Computed values

fluorinated α-Al2O3(0001) with 15.3×10¹⁴ F/cm², ligand transfer F* + TiCl4 → Cl* + TiFCl3, which hands Cl to a top Al atom (originally bonded to 3 O and 3 F; already with 2 Cl in place of as many F), 1.37 nm² cell by HSE06-D3(BJ)//r2SCAN+rVV10 (remark: not checked against measurements; a state may be metastable) => reaction energy (from the separated reactants to the separated products, in the surface's lowest form found) 1.06 eV
gaseous TiCp2Me, name: bis(cyclopentadienyl)(methyl)titanium by G0W0@ωB97X-D3(BJ)//ωB97X-D3(BJ) (remark: not checked against measurements) => binding energy of occupied level 7 (counted from the highest, with levels of like energy grouped) 12.5 eV, binding energy of occupied level 8 (counted from the highest, with levels of like energy grouped) 13.0 eV, binding energy of occupied level 9 (counted from the highest, with levels of like energy grouped) 13.1 eV, binding energy of occupied level 10 (counted from the highest, with levels of like energy grouped) 13.7 eV, binding energy of occupied level 11 (counted from the highest, with levels of like energy grouped) 13.8 eV, binding energy of occupied level 12 (counted from the highest, with levels of like energy grouped) 17.5 eV
Ru (ruthenium) in P6_3/mmc, interstitial C paired with Mo substituting for Ru, 96-site supercell, 2.06 Å apart, sharing 4 host neighbours, C beside 5 Ru by RPBE on rescaled r2SCAN geometries (remark: not checked against measurements) => binding energy (positive if they attract) 0.191 eV
O_i near the SiO2/Si3N4 interface, 1.4 Å into the amorphous Si3N4 from interface 2, bonded to 2 Si at charge +2, bonded to 2 Si at charge -2 by DFT-HSE06 (remark: one site in one model; the defect moves or rebonds away from this site; its depth differs with its charge) => net spin moment (charge state +2) 0.00 μB, length of the O atom's shortest bond, to Si (charge state +2) 1.592 Å, intrinsic atomic orbital (IAO) charge of the O atom (charge state +2) -0.89 e
amorphous indium zinc oxide with an atomic In:Zn ratio of 1:2, random atom, defect-free by r2SCAN ΔSCF (remark: not checked against measurements; a learned potential made the glass) => core-level O 1s binding-energy shift (relative to its element's mean in the defect-free film, mean over 56 sites) -0.01 eV, core-level O 1s binding-energy shift (relative to its element's mean in the defect-free film, lowest of 56 sites) -0.84 eV, core-level O 1s binding-energy shift (relative to its element's mean in the defect-free film, highest of 56 sites) 0.49 eV, scatter (1σ) of the core-level O 1s binding-energy shift (over 56 sites) 0.28 eV, core-level O 1s binding-energy shift (relative to its element's mean in the defect-free film, mean over the 4 sites where it's bonded to 2 In and 1 Zn) -0.17 eV, core-level O 1s binding-energy shift (relative to its element's mean in the defect-free film, mean over the 17 sites where it's bonded to 2 In and 2 Zn) -0.08 eV
ZrSiO4 (zirconium silicate) in I4_1/amd, complex of a fluorine dopant on an oxygen site and a phosphorus dopant on a silicon site, charge +1, spin 1/2, about Cs symmetry, nucleus: O with 1 P at 1.54 Å and 2 Zr at 2.27 to 2.28 Å, 1.54 Å from the atom with the most spin by DFT-HSE06 (remark: this charge is never the stable one) => principal ¹⁷O hyperfine value (smallest in size) -41.5 MHz, principal ¹⁷O hyperfine value (middle in size) -43.4 MHz, principal ¹⁷O hyperfine value (largest in size) -88.3 MHz, core-polarization part of the isotropic ¹⁷O hyperfine coupling 10.8 MHz
the reaction MoCpN(CO)* → MoCpN* + CO* on Mo(110) precovered with 10.7 O per nm², 1.12 nm² cell by harmonic transition-state theory on optB88-vdW//rev-vdW-DF2 (remark: the same calculation in rev-vdW-DF2 missed its lab check on clean surfaces' barriers; the layer rearranges into a higher form than its reference, and a lower one may exist; the layer has a lower arrangement that the search missed; the barrier may be far too high, as the path may not begin at the reactant's lowest pose) => log10 of the forward rate constant in s⁻¹ (200 °C) -1.3, log10 of the forward rate constant in s⁻¹ (300 °C) 1.2, log10 of the forward rate constant in s⁻¹ (400 °C) 3.0
Se-substituted In2O3 (Ia-3, 2.08% of O atoms replaced, dopant density 9.5×10²⁰ cm⁻³), periodic array of neutral dopants, at the undoped r2SCAN lattice, no spin-orbit coupling by LAK on r2SCAN geometries (remark: not checked against measurements) => shift on doping of the lowest level into which the valence band edge splits -0.067 eV, spectral weight of the lowest level into which the valence band edge splits 24 %, shift on doping of the second-lowest level into which the valence band edge splits 0.003 eV, spectral weight of the second-lowest level into which the valence band edge splits 61 %
zinc-blende gallium phosphide, complex of an oxygen dopant on a phosphorus site and an interstitial hydrogen atom, charge +2, Cs symmetry, local vibrational mode: the 2nd highest of 4, a bend or wag of H across its bond to O by HSE06 at r2SCAN's lattice => harmonic wavenumber (64-site cell, one k-point) 1024 cm-1
luzonite Ga3AlAs4 in P-43m, platinum dopant on an aluminum site, an ordered alloy by DD-RSH-CAM (remark: spin-orbit coupling matters here, and is left out; less sure for a partly filled d or f shell; a charge may not be stable) => transition level above valence band (+2/+1) 0.00 eV, transition level below conduction band (+2/+1) 1.89 eV
4H-silicon carbide in P6_3mc, complex of a silicon antisite on the carbon site and a titanium dopant on a silicon site, 4H polytype, charge +1, spin 1/2, on the quasi-cubic site of C and the quasi-cubic site of Si, about C3v symmetry, nucleus: Si with 4 C at 1.84 to 1.98 Å and 1 Ti at 2.57 Å, 4.62 Å from the atom with the most spin, mean of 3 alike by r2SCAN on HSE06 geometries (remark: the isotropic part lacks core polarization) => isotropic ²⁹Si hyperfine coupling a -4.27 MHz, axial ²⁹Si hyperfine coupling b (A∥ = a + 2b) -3.25 MHz
amorphous gallium zinc oxide with an atomic Ga:Zn ratio of 1:5, Zn atom (bonded to 5 O; 2.89 Å from the defect) at interstitial H (charge -1; as H on metal; nearest metals Zn at 1.6 Å, Zn at 1.7 Å, Zn at 2.7 Å, Zn at 2.9 Å and Zn at 3.0 Å) by HSE06 on r2SCAN geometries (remark: such values missed their lab check; a learned potential made the glass; usually not the lowest form at this charge; includes a lasting rearrangement of the glass; the sign means little, as η is near 1) => quadrupole coupling C_Q of ⁶⁷Zn -7.4 MHz